Calculated properties

Task: estimate the r2SCAN meta-GGA result for a complex of In on the Ga site and the Li interstitial in GaN (net charge +1 e).
Answer: Bader charge of Ga (mean over 3 atoms 3.8 Å from the defect's centre) 1.57 e and Bader charge of N (one atom 4.4 Å from the defect's centre) -1.62 e

Task: estimate the r2SCAN meta-GGA result for a complex of Cu on the Ga site and O on the As site in GaAs (net charge -1 e).
Answer: Bader charge of Ga (mean over 3 atoms 2.8 Å from the defect's centre) 0.92 e, Bader charge of As (mean over 3 atoms 3.1 Å from the defect's centre) -0.61 e, Bader charge of As (mean over 2 atoms 4.0 Å from the defect's centre) -0.67 e, Bader charge of Ga (mean over 2 atoms 4.2 Å from the defect's centre) 0.65 e, Bader charge of As (mean over 3 atoms 5.0 Å from the defect's centre) -0.67 e and Bader charge of Ga (mean over 3 atoms 5.1 Å from the defect's centre) 0.66 e

Q: What does r2SCAN meta-GGA give for an Ga atom inserted into amorphous Ru72B28 (initial guess: largest voids, structure relaxed, mean across sites) (remark: a learned potential made the glass)?
A: The Bader charge of Ga (at the easiest hop's saddle) is 0.57 e, the Bader volume of Ga (at the easiest hop's saddle) is 11.0 Å³, the magnetic moment of Ga (at the easiest hop's saddle) is 0 μB and the distance from Ga to its nearest atom (at the easiest hop's saddle) is 2.28 Å.

Q: What does r2SCAN meta-GGA give for a complex of N on the O site and the Li interstitial in monoclinic Ga2O3 (0 charge state, on the oxygen site with 4 gallium neighbors between 1.87 and 2.07 Å)?
A: The Bader charge of Ga (one atom 3.8 Å from the defect's centre) is 1.89 e and the Bader charge of O (one atom 4.1 Å from the defect's centre) is -1.30 e.

Q: What does r2SCAN meta-GGA give for a complex of Ga on the Al site and Hf on the Al site in AlN (charge +1, atom: Ga with 4 N at 1.93 to 1.97 Å, part of the defect)?
A: The Bader charge of Ga (ground state) is 1.60 e.

Task: estimate the r2SCAN meta-GGA result for vacancy-assisted Ga migration in PtAl2 (Fm-3m) (substitutional on the Al site, paired with V_Al).
Answer: Bader charge of Ga (at the transition state) 0.55 e, magnetic moment of Ga (at the transition state) 0 μB, relaxation volume (at the transition state) -3.7 Å³, shortest Ga-Pt distance (at the transition state) 2.55 Å and shortest Ga-Al distance (at the transition state) 2.92 Å